Computed values

compound	symmetry	system	method	result
Pb3Si2C3	Fmm2	-	r2SCAN	mean atomic volume 19.7 Å³ per atom
CoI<sub>3</sub>	C2/m, #12	-0.8% uniaxial strain along [010]	SCAN+rVV10	calculated bandgap energy 0.99 eV
TiReCo<sub>4</sub>	F-43m, #216	on the lattice of TiMnCo4	r2SCAN	magnetization M 1.20 Bohr magnetons per atom
CdTi<sub>2</sub>Mo	P4/mmm, #123	-	PBEsol	mean atomic volume 16.8 Å³ per atom